Calculated properties

Task: estimate the HSE06 result for interstitial H near the interface of pseudomorphic Al0.5Ga0.5N on GaN(0001) (6.3 Å into the Al0.5Ga0.5N from interface 1, the Ga face, (0001), of GaN against Al0.5Ga0.5N, bonded to 1 Ga + 1 N at charge +1, bonded to 2 Al + 1 Ga at charge -1) (remark: one site in one model; a metastable level; the H stays a proton, with its electrons on the stack's own atoms; its depth differs with its charge; this method missed its lab check; includes rebonding).
Answer: vertical level above valence band of GaN (charge -1 to 0) 0.87 eV, relaxation energy after the vertical transition (charge -1 to 0) 1.05 eV and mass-weighted displacement ΔQ between the charge states (0/-1) 5.5 amu^½ Å